First-principles data

- fluorinated hexagonal La2O3(0001) with F in a reconstructed form, after substituting 2 F for each of 1.7 O per nm², 1.20 nm² slab cell: r2SCAN+rVV10 (remark: from a provisional projection) bond-averaged F–La ICOHP for added F with 4-fold La coordination and at least one bonded La more than 0.6 Å above it -2.20 eV, F–La bond order ⟨ICOBI⟩ for added F with 4-fold La coordination and at least one bonded La more than 0.6 Å above it 0.23